Computed values

[r²SCAN] MoC (#187), solute Ca atoms, rich limits set by the pure elements or spontaneous vacancies, ignoring other compounds (remark: this method missed its lab check; this route is in doubt): equilibrium activation energy of diffusion by Mo vacancies, from its most stable site (Mo-rich) = 8.24 eV, equilibrium activation energy of diffusion by Mo vacancies, from its most stable site (C-rich) = 7.81 eV
[RPBE on r2SCAN geometries] Mo3Si (#223), solute Rh atoms, rich limits set by the pure elements or spontaneous vacancies, ignoring other compounds (remark: the same calculation in r2SCAN missed its lab check; this route is in doubt): equilibrium activation energy of diffusion by Mo vacancies, from its most stable site (Mo-rich) = 4.69 eV, equilibrium activation energy of diffusion by Mo vacancies, from its most stable site (Si-rich) = 3.61 eV
[PBEsol on r2SCAN geometries] MoP (#187), solute Y atoms, rich limits set by the pure elements or spontaneous vacancies, ignoring other compounds (remark: the same calculation in r2SCAN missed its lab check; this route is in doubt): equilibrium activation energy of diffusion by Mo vacancies, from its most stable site (Mo-rich) = 6.33 eV, equilibrium activation energy of diffusion by Mo vacancies, from its most stable site (P-rich) = 4.81 eV
[RPBE on r2SCAN geometries] MoN (Pnma), dissolved Ge, rich limits set by the pure elements or spontaneous vacancies, ignoring other compounds (remark: the same calculation in r2SCAN missed its lab check; the perfect host can distort, which makes this less sure; this route is in doubt): equilibrium activation energy of diffusion by Mo vacancies, from its most stable site (Mo-rich) = 2.34 eV, equilibrium activation energy of diffusion by Mo vacancies, from its most stable site (N-rich) = 1.90 eV